Calculated properties

At the r2SCAN-D4/SMD//B3LYP-D4 with no outer waters level, the aqueous conversion of [Mn(C6H4O2)(OH)(H2O)2]⁻ (distorted trigonal bipyramidal, sextet, ligand bound by 2 phenolic O) to [Mn(C6H4O2)(OH)(H2O)]⁻ (tetrahedral, sextet, ligand bound by 2 phenolic O) (balanced by liquid water; ligand, in any protonation state: catecholate) (remark: not checked against measurements) shows a standard free energy change ΔG° at 25 °C of -1.2 kJ mol⁻¹.
According to PBE0-D3(BJ)/SMD//B3LYP-D4 with no outer waters, the aqueous conversion of [WO(C6H4O2)(C6H5O2)2] (distorted octahedral, singlet, ligand bound by 4 phenolic O and 1 phenolic OH, protonated at coordinated phenolic O and phenolic O) to [WO(C6H5O2)3(OH)] (octahedral, singlet, ligand bound by 3 phenolic O and 1 phenolic OH, protonated at coordinated phenolic O and phenolic O ×2) (balanced by liquid water; ligand, in any protonation state: catecholate) (remark: not checked against measurements) has a standard free energy change ΔG° at 25 °C of 22.4 kJ mol⁻¹.
At the ωB97M-V/SMD//B3LYP-D4 with no outer waters level, the aqueous conversion of [Ba(C4H4O6)(OH)(H2O)5]⁻ (distorted dodecahedral, singlet, ligand bound by 2 carboxyl O, protonated at alcohol O ×2) to [Ba(C4H4O6)(OH)(H2O)4]⁻ (capped trigonal prismatic, singlet, ligand bound by 2 carboxyl O, protonated at alcohol O ×2) (balanced by liquid water; ligand, in any protonation state: L-tartrate) (remark: not checked against measurements) shows a standard free energy change ΔG° at 25 °C of 2.0 kJ mol⁻¹.
According to PBE0-D3(BJ)/SMD//B3LYP-D4 with no outer waters, the aqueous conversion of [La(HO2)2(OH)(H2O)3] (roughly dodecahedral, singlet, ligand bound by 2 O and 2 OH, protonated at coordinated O ×2) to [La(HO2)2(OH)(H2O)5] (capped square antiprismatic, singlet, ligand bound by 1 O and 2 OH, protonated at coordinated O ×2) (balanced by liquid water; ligand, in any protonation state: peroxide) (remark: not checked against measurements) has a standard free energy change ΔG° at 25 °C of 25.4 kJ mol⁻¹.
At the LC-ωPBE-D3(BJ)/SMD//B3LYP-D4 with no outer waters level, the aqueous conversion of [Sb(C4H4O6)(OH)4]⁻ (octahedral, singlet, ligand bound by 1 alcohol O and 1 carboxyl O, protonated at alcohol O and carboxyl O) to [Sb(C4H3O6)(OH)3]⁻ (octahedral, singlet, ligand bound by 1 alcohol O and 2 carboxyl O, protonated at alcohol O) (balanced by liquid water; ligand, in any protonation state: L-tartrate) (remark: not checked against measurements) shows a standard free energy change ΔG° at 25 °C of -4.1 kJ mol⁻¹.
At the ωB97M-V/SMD//B3LYP-D4 with no outer waters level, the aqueous conversion of [Mn(C3H4N2)2(H2O)4]²⁺ (octahedral, sextet, ligand bound by 2 ring N, protonated at ring N ×2) to [Mn(C3H4N2)2(H2O)5]²⁺ (pentagonal bipyramidal, sextet, ligand bound by 2 ring N, protonated at ring N ×2) (balanced by liquid water; ligand, in any protonation state: imidazole) (remark: not checked against measurements) shows a standard free energy change ΔG° at 25 °C of 20.9 kJ mol⁻¹.
According to LC-ωPBE-D3(BJ)/SMD//B3LYP-D4 with no outer waters, the aqueous conversion of [Ge(H2PO4)(H2O)3]⁺ (seesaw, singlet, ligand bound by 1 phosphoryl O, protonated at phosphoryl O ×2) to [Ge(H3PO4)(OH)(H2O)]⁺ (trigonal pyramidal, singlet, ligand bound by 1 phosphoryl O, protonated at phosphoryl O ×3) (balanced by liquid water; ligand, in any protonation state: phosphate) (remark: not checked against measurements) has a standard free energy change ΔG° at 25 °C of -8.5 kJ mol⁻¹.
At the PBE0-D3(BJ)/SMD//B3LYP-D4 with no outer waters level, the aqueous conversion of [VO(C3H2O4)(H2O)3] (distorted octahedral, doublet, ligand bound by 2 carboxyl O) to [VO(C3H2O4)(H2O)2] (square pyramidal, doublet, ligand bound by 2 carboxyl O) (balanced by liquid water; ligand, in any protonation state: malonate) (remark: not checked against measurements) shows a standard free energy change ΔG° at 25 °C of -2.5 kJ mol⁻¹.
According to PBE0-D3(BJ)/SMD//B3LYP-D4 with no outer waters, the aqueous conversion of [Ce(HSO4)(H2O)8]³⁺ (tricapped trigonal prismatic, singlet, ligand bound by 1 sulfuryl O, protonated at sulfuryl O) to [Ce(HSO4)(H2O)7]³⁺ (square antiprismatic, singlet, ligand bound by 1 sulfuryl O, protonated at sulfuryl O) (balanced by liquid water; ligand, in any protonation state: sulfate) (remark: not checked against measurements) has a standard free energy change ΔG° at 25 °C of -15.1 kJ mol⁻¹.
At the ωB97M-V/SMD//B3LYP-D4 with 12 explicit outer waters and a learned potential's vibrations level, the aqueous conversion of [Ge(C9H6NO)(OH)3] (trigonal bipyramidal, singlet, ligand bound by 1 phenolic O and 1 ring N) to [Ge(C9H6NO)(OH)3(H2O)] (octahedral, singlet, ligand bound by 1 phenolic O and 1 ring N) (balanced by liquid water; ligand, in any protonation state: 8-hydroxyquinolinate) (remark: not checked against measurements; unsure by about 10 kJ/mol) shows a standard free energy change ΔG° at 25 °C of 9.0 kJ mol⁻¹.
According to ωB97M-V/SMD//B3LYP-D4 with 12 explicit outer waters and a learned potential's vibrations, the aqueous conversion of [Ga(C2H3O2)3(H2O)3] (octahedral, singlet, ligand bound by 3 carboxyl O) to [Ga(C2H3O2)3(H2O)2] (octahedral, singlet, ligand bound by 4 carboxyl O) (balanced by liquid water; ligand, in any protonation state: acetate) (remark: not checked against measurements; unsure by about 10 kJ/mol) has a standard free energy change ΔG° at 25 °C of 11.0 kJ mol⁻¹.
At the PBE0-D3(BJ)/SMD//B3LYP-D4 with no outer waters level, the aqueous conversion of [Mg(C4H3O6)(H2O)4]⁻ (octahedral, singlet, ligand bound by 1 alcohol O and 1 alcohol OH, protonated at coordinated alcohol O) to [Mg(C4H3O6)(H2O)3]⁻ (octahedral, singlet, ligand bound by 1 alcohol O, 1 alcohol OH and 1 carboxyl O, protonated at coordinated alcohol O) (balanced by liquid water; ligand, in any protonation state: L-tartrate) (remark: not checked against measurements) shows a standard free energy change ΔG° at 25 °C of -4.8 kJ mol⁻¹.
At the ωB97M-V/SMD//B3LYP-D4 with no outer waters level, the aqueous conversion of [Cd(C2H7NO)(OH)(H2O)4]⁺ (octahedral, singlet, ligand bound by 1 amine N, protonated at alcohol O) to [Cd(C2H7NO)(OH)(H2O)]⁺ (tetrahedral, singlet, ligand bound by 1 alcohol OH and 1 amine N, protonated at coordinated alcohol O) (balanced by liquid water; ligand, in any protonation state: ethanolamine) (remark: not checked against measurements) shows a standard free energy change ΔG° at 25 °C of -8.7 kJ mol⁻¹.
According to r2SCAN-D4/SMD//B3LYP-D4 with no outer waters, the aqueous conversion of [Ni(NH2OH)(OH)(H2O)4]⁺ (octahedral, triplet, ligand bound by 1 amine N, protonated at O on N) to [Ni(NH2O)(H2O)4]⁺ (octahedral, triplet, ligand bound by 1 O on N and 1 amine N) (balanced by liquid water; ligand, in any protonation state: hydroxylamine) (remark: not checked against measurements) has a standard free energy change ΔG° at 25 °C of 27.8 kJ mol⁻¹.
According to ωB97M-V/SMD//B3LYP-D4 with no outer waters, the aqueous conversion of [Au(C10H13N2O8)(OH)]⁻ (distorted square pyramidal, singlet, ligand bound by 2 amine N and 2 carboxyl O, protonated at carboxyl O) to [Au(C10H12N2O8)]⁻ (square planar, singlet, ligand bound by 2 amine N and 2 carboxyl O) (balanced by liquid water; ligand, in any protonation state: ethylenediaminetetraacetate) (remark: not checked against measurements) has a standard free energy change ΔG° at 25 °C of -11.1 kJ mol⁻¹.
According to r2SCAN-D4/SMD//B3LYP-D4 with no outer waters, the aqueous conversion of [B(C2H3O2)2(OH)(H2O)] (tetrahedral, singlet, ligand bound by 2 carboxyl O) to [B(C2H3O2)2(OH)] (trigonal planar, singlet, ligand bound by 2 carboxyl O) (balanced by liquid water; ligand, in any protonation state: acetate) (remark: not checked against measurements) has a standard free energy change ΔG° at 25 °C of 11.7 kJ mol⁻¹.